First-principles data

a-InGaZnO4 at a low density of 5.53 g/cm³, O atom (bonded to 1 In, 1 Ga and 1 Zn; 2.67 Å from the defect) at an O vacancy holding one H (charge +1; as H on metal; the missing O was bonded to 1 In, 2 Ga and 1 Zn; nearest metals Ga at 1.7 Å, In at 2.5 Å, Ga at 2.6 Å, Zn at 2.7 Å and Ga at 3.4 Å)
functional: LAK on r²SCAN geometries
remark: such values missed their lab check; a learned potential made the glass
C_Q(¹⁷O): 4.73 MHz